Computed values

formula; space group; system; theory; remark; result
amorphous multicomponent oxide with In, Ga and Zn cations in a mole ratio of 1:3:2; -; "Ga atom (bonded to 4 O; 3.78 Å from the defect) at interstitial H (charge +1; as a hydroxyl; nearest metals Ga at 2.5 Å, Zn at 2.7 Å, In at 2.8 Å, Ga at 3.4 Å and Ga at 3.4 Å)"; HSE06 on r2SCAN geometries; "such values missed their lab check; a learned potential made the glass"; C_Q (e²qQ/h) of ⁷¹Ga -12.0 MHz
the gas-phase dissociation InMe3(NH3) → InMe3 + NH3; -; -; B2GP-PLYP-D3(BJ)//ωB97X-D3(BJ); not checked against measurements; 0 K bond dissociation energy 0.63 eV
H adatom on the mixed Al/Ir-terminated IrAl(110) surface; -; the most weakly bound atom of an adsorbed layer of 9.8 H atoms/nm² (5 per cell), with the others left on the surface, most stable site; rev-vdW-DF2; -; "lowest of the three H normal-mode frequencies in a rigid host 498 1/cm; H vib. freq. (fixed host, 2nd highest of 3 modes) 655 1/cm; largest of the three hydrogen vibration frequencies in the rigid-lattice approximation 1962 1/cm"
amorphous multicomponent oxide with In, Ga and Zn cations in a mole ratio of 3:1:1; -; "O atom (bonded to 2 In and 2 Zn; 3.58 Å from the defect) at an O vacancy (charge +2; the missing O was bonded to 1 In and 3 Zn; nearest metals Zn at 2.2 Å, Zn at 2.6 Å, In at 2.7 Å, Zn at 2.7 Å and Zn at 3.3 Å)"; r2SCAN; "such values missed their lab check; a learned potential made the glass; the sign means little, as η is near 1"; "¹⁷O NMR quadrupolar coupling parameter C_Q -1.60 MHz; quadrupole asymmetry parameter η 0.95"
amorphous HfO2 with 6.7 OH per nm²; -; "reaction O-H* + HfCp2Cl2 → O-Hf(C5H5)Cl2* + CpH (HfCp2Cl2 = dichlorobis(cyclopentadienyl)hafnium) at a full inhibitor layer of butanethiol (bound by BuSH + OH* → C4H9S* + H2O; 3.3 per nm²), 1.19 nm² cell"; optB88-vdW//r2SCAN+rVV10; "not checked against measurements; a surface atom is drawn up, over an unknown barrier; from a constrained structure, not a true saddle; one patch of a glass that a learned potential made"; "apparent activation energy relative to the separated reactants 1.13 eV; surface reaction barrier starting from the adsorbed state 2.16 eV; increase in TS energy caused by the inhibitor, relative to the uninhibited surface, each at its best site 1.86 eV"
the reaction RuO(C6H6)* → Ru(C6H6)* + O* on Ru(10-15); -; -; harmonic transition-state theory on optB88-vdW//rev-vdW-DF2; "the same calculation in rev-vdW-DF2 missed its lab check on barriers; the barrier may be too low, as DFT didn't follow the whole path"; log₁₀(k_−1/s⁻¹), reverse step, per site with θ = 1 for each reacting adsorbate, T = 300 °C 5.5
SiO2 on Si0.75Ge0.25(110) pseudomorphic to Si; -; Si dangling bond (backed by three Si, a centre of the Pb family) with added F near the interface, 1.0 Å into the Si0.75Ge0.25 from interface 1; HSE06; "one site in one model; shallow levels aren't counted; a lower structure may be missing"; stable charge from the valence band maximum to the conduction band minimum of Si0.75Ge0.25 0.00 e
the gas-phase reaction Sn(dmp)2 → Sn(dmp) + dmp; -; dmp: 3-dimethylaminopropyl; r2SCAN-D4//PBE0-D3(BJ); not checked against measurements; BDE at 298 K 240.5 kJ/mol
TaC; Fm-3m; Zn migration by the vacancy mechanism, on C's site, paired with a vacancy of C; optB86b-vdW on r2SCAN geometries; the same calculation in r2SCAN missed its lab check; diffusion activation energy at constant vacancy concentration 3.07 eV
diamond cubic elemental silicon; Fd-3m, cubic; iron-hydrogen pair (Fe_{i}–H_{i}), charge 0, spin 3/2, about Cs symmetry, nucleus: Si with 3 Si at 2.36 to 2.42 Å and 1 Fe at 2.44 Å, 2.44 Å from the atom with the most spin; HSE06; the isotropic part lacks core polarization; "isotropic hyperfine constant a(²⁹Si) -19.2 MHz; ²⁹Si anisotropic HFCC A_aniso (A∥ = A_iso + 2A_aniso) -4.54 MHz"
uncovered Ru(0001) compared with a SiOCH surrogate, methylated amorphous SiO2 carrying 2.8 Si-bound CH3 and 1.4 OH per nm²; -; "initial uptake of tricarbonyl(2,3-dimethylbutadiene)ruthenium after the inhibitor butanal (100 Pa; a full layer wherever it stays), precursor at 10 Pa"; transition-state theory on optB88-vdW//r2SCAN+rVV10 (no better than guessing on published processes); "r2SCAN+rVV10 missed its lab check on sticking probabilities; first steps on ideal surfaces, not a film's selectivity; one patch of a glass that a learned potential made; the slab may have a lower form; this approach missed its lab check on selectivity; uptake on Ru(0001) may be too high; uptake on SiOCH may be too low"; log10 of the Ru(0001)/SiOCH uptake rate ratio at 150 °C -3.2
step Al(acac)_ad → Al_ad + acac_ad on the Mo(111) slab; -; acac: acetylacetonate; rev-vdW-DF2; "this method missed its lab check; DFT didn't follow the whole path"; forward activation barrier from the adsorbed reactant 0.89 eV
polar orthorhombic (Pca21) ZrO2 with Co on 6.25% of the cation sites and compensating vacancies on 3.12% of the O sites; -; stress-free, one quasi-random Zr30Co2O62 cell; r2SCAN+rVV10; -; "crystal density 5.894 g cm⁻³; effective polar phonon frequency ω_eff 300 1/cm"
amorphous SiO2 with 4.1 OH groups/nm²; -; "O atom (in H3OSi; bonded to H and Si; accepting an H bond from O, donating an H bond to O) of the adsorbed product of the step O-SiH2I* + H2O → O-SiH2(OH)* + HI (earlier: SiH2I2 binds at O-H and loses I as HI), coverage 0.69 per nm²"; HSE06 ΔSCF on r2SCAN+rVV10 geometries; "its lab check passed, but had no case like this; one small patch, and a learned potential made the glass; the surface is metastable, as it has a lower form; the product may have lower forms"; "O 1s binding energy (referenced to the vacuum level of the adsorbate-free surface, calibrated to one measured line) 538.34 eV; XPS chemical shift of O 1s from the substrate component 0.17 eV"
amorphous InZnO_x (In/Zn = 1/1); -; "Zn atom (bonded to 4 O; 3.86 Å from the defect) at interstitial H (charge -1; as H on metal; nearest metals In at 1.8 Å, Zn at 2.3 Å, Zn at 2.6 Å, Zn at 2.7 Å and In at 3.2 Å)"; LAK on r2SCAN geometries; "such values missed their lab check; a learned potential made the glass; usually not the lowest form at this charge"; C_Q (e²qQ/h) of ⁶⁷Zn 39.4 MHz
amorphous SiO2 (OH/Si = 1/6, modeled as Si36O75H6); -; one HCl molecule; r2SCAN+rVV10; "not checked against measurements; the glass is a bond-switching model"; "binding energy at the deepest site in the host (free gas as zero, negative if bound, median across 5 cells) -0.47 eV; energy of solution from the free gas into the most stable site, zero-point energy included (negative if bound, median of 5 simulation cells) -0.42 eV"
amorphous phase of TiO2; -; one He atom, at one cell's lowest site, centred 2.41 Å from the nearest atom of the undisturbed glass, closest contact He to O 2.46 Å; rev-vdW-DF2 on r2SCAN+rVV10 geometries; "not checked against measurements; a learned potential made the glass"; insertion energy (from the gas phase, negative when bound) 0.16 eV
bare monoclinic ZrO2(-111); -; "N atom (bonded to H and 2 Si, and to Zr of the surface; donating an H bond to O) of intact adsorbed SiMe3(NHSiMe3), coverage 0.75 per nm²"; HSE06 ΔSCF on r2SCAN+rVV10 geometries; "its lab check passed, but had no case like this; at best metastable, as a reacted form is lower"; N 1s binding energy (referenced to the vacuum level of the adsorbate-free surface, calibrated to one measured line) 403.33 eV
CH3I adsorbed on Al-terminated RuAl(100); -; -; detailed balance with unit sticking on rev-vdW-DF2; this method missed its lab check on binding energies; "base-10 logarithm of the desorption rate constant in s⁻¹ at 200 °C 10.0; base-10 logarithm of the desorption rate constant in s⁻¹ at 300 °C 10.7; base-10 logarithm of the desorption rate constant in s⁻¹ at 400 °C 11.2"
amorphous Al2O3 with 7.2 OH/nm²; -; "reaction O-H* + Ru(EtCp)2 → O-Ru(EtCp)* + EtCpH (Ru(EtCp)2 = bis(ethylcyclopentadienyl)ruthenium) at a full inhibitor layer of butylphosphonic acid (bound by BuPO3H2 + OH* → PC4H10O3* + H2O; 5.4 per nm²), less one molecule per cell,, 1.11 nm² cell"; ωB97M-V//r2SCAN+rVV10; "not checked against measurements; a structure isn't fully relaxed; from a constrained structure, not a true saddle; one patch of a glass that a learned potential made; the reference layer relaxed to a lower form; the slab has a lower form"; "apparent activation energy relative to the separated reactants 4.99 eV; surface reaction barrier starting from the adsorbed state 6.03 eV; increase in TS energy caused by the inhibitor, relative to the uninhibited surface, each at its best site 3.97 eV"
initially bare Ir(111), after adsorbing 11.8 I per nm²; -; 0.76 nm² cell; r2SCAN+rVV10; a rebuilt layer, which a real surface needn't reach; "mean Bader charge before modification of surface Ir bonded to 1 I of the added atoms -0.07 e; mean net atomic charge (Bader) after modification, surface Ir with 1 added I neighbours -0.02 e; mean interatomic distance, prior to modification, along the Ir–Ir back bonds that stay intact, for surface Ir binding 1 added I 2.698 angstrom; dbb(Ir–Ir), mean over intact back bonds, after modification, surface Ir bonded to 1 added I 2.695 angstrom"
O monovacancy near the interface of ZnO(11-20) capped with amorphous Al2O3; -; 2.3 Å into the ZnO from interface 1, total charge +1, reaction: H in the O vacancy → the vacancy + H on a nearby anion; r2SCAN; "one path at one site in one model; the products have a lower arrangement; not checked against measurements"; "reverse activation energy 0.40 eV; reaction energy, ΔE 1.10 eV"
gas-phase dissociation GeMeI2 → GeMeI + I; -; -; PBE0-D3(BJ)//ωB97X-D3(BJ); not checked against measurements; 0 K bond dissociation energy 1.64 eV
gaseous ZrBr4; -; name: zirconium tetrabromide; binary-encounter-Bethe (BEB) theory on Hartree-Fock orbitals with an ωB97M-V threshold; "not checked against measurements; Hartree-Fock's electronic state may differ from DFT's"; "maximum total electron ionization cross section σ_max 18.8 Å²; energy of the electron-impact ionisation cross-section maximum 64 eV"
gaseous LaCl3(SMe2); -; name: trichloro(dimethyl sulfide)lanthanum; binary-encounter-Bethe (BEB) theory on Hartree-Fock orbitals with an ωB97M-V threshold; "not checked against measurements; Hartree-Fock's electronic state may differ from DFT's"; "total electron-impact ionization cross section at 12 eV 0.367 Å²; total electron-impact ionization cross section at 15 eV 3.47 Å²; total electron-impact ionization cross section at 20 eV 8.89 Å²; total electron-impact ionization cross section at 30 eV 16.0 Å²; total electron-impact ionization cross section at 50 eV 21.9 Å²; total electron-impact ionization cross section at 70 eV 23.0 Å²"
transition state of the gas-phase reaction Ru(tmm)(CO)2 + C6H5OH → RuH(OC6H5)(tmm)(CO)2; -; "triplet path; second reactant: a molecular model of a phenolic hydroxyl; surface modeled: an oxidised carbon mask, or a resist; tmm: trimethylenemethane"; ωB97X-D3(BJ); -; "magnitude of the imaginary wavenumber 1240 1/cm; sum of Hirshfeld atomic charges Σq over the fragment from reactant 1 0.10 e; net spin population (α − β) on the first reactant moiety 1.48"
gas-phase dissociative ionization e⁻ + ZrCpCl3 → ZrCl3⁺ + Cp + 2 e⁻; -; -; ωB97M-V//ωB97X-D3(BJ); not checked against measurements; 0 K thermochemical limit for the reaction 12.11 eV
entrance complex for the MoO2Br + CH3Br abstraction channel of the gas-phase MoO2Br2 + CH3 reaction; -; doublet; ωB97X-D3(BJ); -; "entropy relative to the separated reactants at 298 K and 1 bar -119.8 J/(mol K); r(Mo–C) for the extra bond linking the two reactants 3.03 angstrom; Mayer bond order for the additional inter-reactant Mo-C bond 0.21; sum of Hirshfeld atomic charges Σq over the fragment from reactant 1 -0.05 e; net spin population (α − β) on the first reactant moiety 0.14"
CH2CHCHN(CH2)CH2 adsorbed on the Si-terminated NiSi2(111) surface; -; -; rev-vdW-DF2; -; "net charge of the adsorbed species by Bader analysis -1.44 e; adsorption-induced work function change at a coverage of one adsorbate per 1.15 nm² -0.45 eV; highest adsorbate normal-mode frequency (harmonic approximation) 3089 1/cm"
a-InGaZnO4 cooled at a rate of 270 × 10¹² K/s; -; "In atom (bonded to 4 O; 3.07 Å from the defect) at interstitial H (charge -1; as H on metal; nearest metals Zn at 1.7 Å, In at 1.9 Å, Ga at 2.9 Å, In at 3.1 Å and Ga at 3.5 Å)"; r2SCAN; "such values missed their lab check, which had only other elements; a learned potential made the glass; usually not the lowest form at this charge; includes a lasting rearrangement of the glass; the sign means little, as η is near 1"; "C_Q (e²qQ/h) of ¹¹⁵In -225 MHz; quadrupole asymmetry parameter η 0.99"
elementary step *EtCp → *cyclo[C(CHCH3)CHCHCHCH] + *H over Rh(111); -; -; harmonic transition-state theory on optB88-vdW//rev-vdW-DF2; the same calculation in rev-vdW-DF2 missed its lab check on barriers; "log10 of the forward rate constant in s⁻¹ at 200 °C 9.4; log10 of the forward rate constant in s⁻¹ at 300 °C 10.1; log10 of the forward rate constant in s⁻¹ at 400 °C 10.5; log₁₀(k_−1/s⁻¹), reverse step, per site with θ = 1 for each reacting adsorbate, T = 300 °C 6.0"
gaseous CHCl2I; -; name: dichloroiodomethane; r2SCAN-D4//ωB97X-D3(BJ); "not checked against measurements; not a one-electron transition, so may not be a spectrum's first strong band"; VDE (anion optimizes to a loose complex of fragments) 3.22 eV